Simulation summary

Si(111), with one H on each top Si atom, etch step H2O2(g) → H2O (near the surface, with no covalent bond to it) + O (on a further Si and a further H), with the surface's Si-H parted (the first reaction of H2O2 near the Si-Si back bond of (*Si)Si(OH)3; once the site has reacted with 2 H2O), 1.15 nm² cell; RPBE//r²SCAN+rVV10 (remark: not checked against measurements); adsorption energy ΔE_ads of the unreacted species (more negative = more strongly bound): -0.20 eV; E(product) − E(separated reactants): -4.18 eV
α-cristobalite SiO2(101) with 4.9 single silanols per nm², reaction O-SiMe3* + [AlMe2(OiPr)]2 → O-Al2Me3(OiPr)2* + SiMe4 (inhibitor's displacement; following O-H* + SiMe3(NMe2) → O-SiMe3* + HNMe2; the grafted Si is bonded to one O of the surface), 1.63 nm² cell; RPBE//r²SCAN+rVV10 (remark: not checked against measurements); E_ads of the unreacted molecule (negative = bound): 0.50 eV; reaction energy from separated reactants to separated products: -0.19 eV; reaction energy ΔE, separated reactants → separated products, at the most favorable site found: -0.36 eV; reaction energy to the adsorbed product state, referenced to the separated reactants, before desorption: 0.09 eV; ΔE_des of the gaseous product: -0.28 eV